Calculated properties

Q: What does ωB97M-V/SMD//B3LYP-D4 with 12 explicit outer waters give for C$_3$H$_6$NO$_2$(1−) (solvent: water) (singlet; ligand, in any protonation state: L-alaninate)?
A: The mean total intrinsic atomic orbital (IAO) charge of the outer-shell waters is -0.45 e.

Q: What does ωB97M-V/SMD//B3LYP-D4 with 12 explicit outer waters give for the aqueous [Au(OH)$_2$]⁻ ion (singlet state, linear geometry)?
A: The mean total intrinsic atomic orbital (IAO) charge of the outer-shell waters is -0.33 e.

Q: What does ωB97M-V/SMD//B3LYP-D4 with 12 explicit outer waters give for the C$_6$H$_6$NO$_2$⁺ cation in water (singlet, protonated at carboxyl O and ring N; ligand, in any protonation state: picolinate)?
A: The mean total intrinsic atomic orbital (IAO) charge of the outer-shell waters is 0.20 e.